We ran TASK on a Se vacancy with added 2 F near the interface of amorphous HfO2 on monolayer WSe2 (interface 1, 1.6 Å deep in the monolayer WSe₂) (remark: one site in one model; the same calculation in HSE06 missed its lab check) and found that its (0/-1) charge transition level above the VBM of monolayer WSe₂ is 1.06 eV.